Formula	Symmetry	Case	Functional	Electron mobility averaged over all directions at room temperature [cm2/V·s]	Mean electron mobility in the plane of strain at room temperature [cm2/V·s]	Electron mobility perpendicular to the strained plane at room temperature [cm2/V·s]	Orientation-averaged mobility of holes at room temperature [cm2/V·s]	Mean in-plane hole mobility at room temperature (plane of strain) [cm2/V·s]	Hole mobility μ_⊥ at room temperature (perpendicular to the strain plane) [cm2/V·s]
InGa2P3	I-4m2	+3% biaxial strain in the (001) plane	PBEsol on HSE06 bands with spin–orbit coupling	2050	2246	1659	302.1	237.4	431.3